Computed values

r²SCAN+D4 gives the (1 0 0) face of Cd<sub>2</sub>ZnS<sub>3</sub> (space group Pmn2<sub>1</sub>, orthorhombic) (slab thickness = 8.0 Å) a conduction band minimum below the vacuum level of 4.0 eV. r²SCAN+SOC predicts that Ba3Pd2Zn4 (space group C2/m) has a mean atomic volume of 27 Å^3/atom. BEEF-vdW predicts that BaPbTaNbO6 (space group I4/mmm) has an average DOS within approximately ±0.4 eV of the Fermi level of 0.326 states/eV per atom. r2SCAN gives the (1 0 0) face of TaNb<sub>2</sub>C<sub>3</sub> (space group P4/nmm, tetragonal) (slab thickness = 4.7 Å) an average DOS within approximately ±0.2 eV of the Fermi level of 0.574 states/eV per atom.